Simulation summary

Fe$_{2}$SrSb$_{2}$ (space group P-3m1, trigonal)
functional: GGA-PBEsol
lowest Γ-point phonon frequency excluding acoustic modes (imaginary reported as negative): 63.82 cm^-1

GaIr$_{2}$Zr (space group I4/mmm, tetragonal)
functional: GGA-PBEsol
ρ$_{0λ}$ averaged over transport directions: 13.77 10⁻¹⁶ Ω m²
resistivity–mean free path product in the basal plane: 49.59 10⁻¹⁶ Ω m²
out-of-plane (c-axis) ρλ product: 5.631 10⁻¹⁶ Ω m²
ν$_{H}$: 0.343
polycrystalline longitudinal sound velocity: 4.818 km s⁻¹
v$_{t}$ (polycrystal): 2.353 km s⁻¹